Calculations on trigonal yttrium oxyselenide (P-3m1) with r2SCAN+rVV10 yield a volume of 17.1 Å³/atom.
Calculations on cubic As1 O1 Rh1 (P2_13) with DFT-PBE yield a density of 7.84 g/cm³, an energy above competing phases of 40 meV/atom and a cohesive energy of 4.72 eV/atom.
Calculations on trigonal Cl9 Ge3 K1 Rb2 (P3c1) with r2SCAN+rVV10 yield a formation energy of -1.53 eV/atom.
With r2SCAN, for the best-conducting or the mean polarisation, we obtain for tetragonal calcium nickel arsenide (CaNi2As2) (I4/mmm) (wavelength: 520, thickness: 10) an energy of the lowest plasmon for the best-conducting or the mean polarisation of 2.81 eV.